PBEsol gives neutral V(Si) (site 3 of 3) in ordered Ge0.4Si0.6 (I-4m2) (supercell of 30 atoms, under germanium-rich conditions) a formation energy E_f of 3.0 eV.
r2SCAN predicts that neutral Se(Te) (site 1 of 4) in Pb4Se3Sn4Te5 (Cm) (32-atom cell, chemical potentials of the pure elements) has a formation energy E_f of -0.3 eV.
r2SCAN gives neutral antisite vanadium on the Au sublattice in AuNiV2 (P4/mmm) (32-atom cell, chemical potentials of the pure elements) a formation energy E_f of 0.4 eV.
PBEsol predicts that a neutral Cu vacancy in PdCuAl2 (P4/mmm) (32-atom cell, from the pure elements) has a formation energy E_f of 0.5 eV.
PBEsol predicts that a neutral Cr vacancy in VCrMnSi (F-43m) (32-atom cell, from the pure elements) has a formation energy E_f of 0.9 eV.
r2SCAN predicts that neutral V(Ga) in GaLa3O (P4/mmm) (25-atom cell, chemical potentials of the pure elements) has a formation energy E_f of 1.2 eV.
optB88-vdW predicts that neutral Sb(Bi) in BaBiSbZn (C2/m) (32-atom cell, chemical potentials of the pure elements) (remark: doubtful: it includes the strain energy of another functional's geometry) has a formation energy E_f of -0.2 eV.
PBEsol gives neutral Ni(Fe) (next to 3 Fe, 8 Ni and 1 Pd) in Fe4Ni7Pd (P-1) (24-atom cell, chemical potentials of the pure elements) a formation energy E_f of -0.1 eV.
PBEsol gives neutral Ge(i) in Cd4GeO16Sn5 (P-1) (26-atom cell, chemical potentials of the pure elements) a formation energy E_f of 0.6 eV.
SevenNet-l3i5 (machine-learned potential) gives neutral V(Ag) (site 4 of 7) in Ag14GaSn (Amm2) (32-atom cell, chemical potentials of the pure elements) a formation energy E_f of 0.7 eV.
HSE06 predicts that neutral V(Sb) in Au3Sb2 (P21/c) (supercell of 30 atoms, under antimony-rich conditions) (remark: doubtful: it includes the strain energy of another functional's geometry) has a formation energy E_f of 1.0 eV.
MACE-MPA-0 (machine-learned potential) predicts that neutral V(Se) (next to 2 Cr and 1 Hf) in Cr3GaHfSe8 (R3m) (26-atom cell, chemical potentials of the pure elements) has a formation energy E_f of 2.3 eV.
HSE06 predicts that neutral V(Te) in K2Te2Zn (C2/c) (30-atom cell, chemical potentials of the pure elements) (remark: doubtful: it includes the strain energy of another functional's geometry) has a formation energy E_f of 3.0 eV.
HSE06 gives neutral V(Ta) in Ge3TaTi4 (I4/mcm) (32-atom cell, chemical potentials of the pure elements) (remark: doubtful: it includes the strain energy of another functional's geometry) a formation energy E_f of 2.1 eV.
r2SCAN gives neutral Mn(Pt) (site 4 of 5) in HfMn3Pt12 (P4/mmm) (32-atom cell, chemical potentials of the pure elements) a formation energy E_f of -0.1 eV.
PET-OMat-S (machine-learned potential) gives neutral V(Te) (site 2 of 2) in AsLa6Sb2Te3 (P-1) (36-atom cell, chemical potentials of the pure elements) a formation energy E_f of 4.1 eV.
r²SCAN+SOC gives neutral In(Ag) in AgIn3Zr5 (P63/mcm) (36-atom cell, chemical potentials of the pure elements) a formation energy E_f of -0.8 eV.
PBEsol gives neutral V(Ni) in AlMnNiRu (F-43m) (32-atom cell, chemical potentials of the pure elements) a formation energy E_f of 2.0 eV.
r²SCAN+rVV10 predicts that neutral v(Ni) (site 2 of 5) in GeNi14V (P4/mmm) (32-atom cell, chemical potentials of the pure elements) (remark: doubtful: it includes the strain energy of another functional's geometry) has a formation energy E_f of 1.4 eV.
LAK predicts that neutral N(i) in shandite-type Pd3S2Tl2 (28-atom cell, chemical potentials of the pure elements) (remark: doubtful: it includes the strain energy of another functional's geometry) has a formation energy E_f of 2.6 eV.
HSE06+D3(BJ) predicts that neutral Ta(Pt) (next to 3 S and 3 Se) in Pt2S2Se4Ta (P3m1) (36-atom cell, chemical potentials of the pure elements) (remark: doubtful: it includes the strain energy of another functional's geometry) has a formation energy E_f of -0.8 eV.
MACE-MPA-0 (machine-learned potential) predicts that neutral V(Ti) in Pd3Ti (I4/mmm) (supercell of 32 atoms, under palladium-rich conditions) has a formation energy E_f of 1.0 eV.
r²SCAN+D3(BJ) gives neutral Se(S) (next to 3 Ga) in Ga2In2SSe3 (Pm) (32-atom cell, chemical potentials of the pure elements) a formation energy E_f of 0.2 eV.
OFR2 gives neutral V(Pt) (10-fold site) in Ca2Pt6Si3 (P31m) (33-atom cell, chemical potentials of the pure elements) (remark: doubtful: it includes the strain energy of another functional's geometry) a formation energy E_f of 1.6 eV.
r²SCAN+rVV10 gives neutral V(Pt) (site 4 of 5) in Cu3Pt5 (P1) (supercell of 24 atoms, under copper-rich conditions) a formation energy E_f of 1.3 eV.
BLYP gives neutral Au(Zr) (11-fold site) in AuBi2Zr6 (P31m) (27-atom cell, chemical potentials of the pure elements) (remark: doubtful: it includes the strain energy of another functional's geometry) a formation energy E_f of 0.9 eV.
PBEsol gives neutral V(W) (next to 4 Mo and 4 W) in Mo3W4 (C2/m) (supercell of 28 atoms, under molybdenum-rich conditions) a formation energy E_f of 3.3 eV.
PET-MAD-S 1.6 (machine-learned potential) gives neutral V(Cl) (site 3 of 3) in ordered RuCl2.5I0.5 (Amm2) (32-atom cell, chemical potentials of the pure elements) (remark: doubtful: it includes the strain energy of another functional's geometry) a formation energy E_f of 2.8 eV.
r2SCAN predicts that neutral V(S) (5-fold site) in S4SiSr2 (Ama2) (28-atom cell, chemical potentials of the pure elements) has a formation energy E_f of 3.7 eV.
PBEsol gives a neutral Cd vacancy (site 1 of 2) in Cd2SnGeAs4 (I-4) (32-atom cell, from the pure elements) (remark: doubtful) a formation energy E_f of 1.9 eV.
r2SCAN predicts that neutral Sn(Ge) (next to 1 Se and 5 Te) in Ge4SeSn2Te5 (Pm) (24-atom cell, chemical potentials of the pure elements) has a formation energy E_f of -0.4 eV.
PET-OMat-S (machine-learned potential) predicts that a neutral Ni-on-Sb antisite (next to 3 Ni and 1 Sb) in Ni3AuSb8 (R-3) (48-atom cell, from the pure elements) has a formation energy E_f of 2.1 eV.